Simulation summary

[DFT (r2SCAN)] underdense amorphous InGaZnO4 of density 5.53 g/cm³, O atom (bonded to 2 In and 1 Ga at 1.83 to 2.23 Å), undefected host, quenched structure no. 5 (remark: such values missed their lab check; a learned potential made the glass): ¹⁷O NMR quadrupolar coupling parameter C_Q = 5.70 MHz, electric-field-gradient (EFG) asymmetry η = 0.64